- Y2Fe2CSi2 (space group C2/m): PBEsol volume 14.9 Å³ per atom
- AgAl3 (space group Cmcm): r2SCAN+rVV10 volume 16.3 Å³ per atom
- TaW4Ru (space group P-3m1): HISS volume 15.6 Å³ per atom
- InTi2Si (space group P4/mmm, no. 123): rVV10 volume 17.0 Å³ per atom